Calculated properties

Calculations on cesium bismuth uranium sulfide (Cs2Bi2US6) [C2/m] with r2SCAN+rVV10 yield a n(U 5f) per atom summed over filled states of 2.9, a U 5f-band center vs. VBM (occupied states) of -0.70 eV, a n(S 3p) per atom summed over filled states of 4.7 and a S 3p-band center vs. VBM (occupied states) of -2.71 eV.
With r²SCAN, we obtain for the Zr-Pd-Al compound Zr6PdAl2 [P-62m] an absorption cross section per unit volume of a small sphere in water from 400 to 700 nm of 14 μm²/μm³ and an absorption cross section per unit volume of a small sphere in water from 700 to 1350 nm of 5.1 μm²/μm³.